First-principles data

| formula | system | theory | remark | binding energy (positive if bound) relative to 2 separate atoms of interstitial H 5.0 Å into the amorphous SiO2 (Fermi level at the CBM of amorphous InGaZnO4) [eV] |
|---|---|---|---|---|
| O vacancy with 2 added H near the a-SiO$_{2}$/a-InGaZnO$_{4}$ interface (model 2) | 0.5 Å into the amorphous InGaZnO4 from interface 2 | hybrid DFT (HSE06) | one site in one model; the defect moves or rebonds away from this site; a lower structure may be missing; a nearby site is lower; a lower state of another sort isn't counted; not checked against measurements | 0.84 |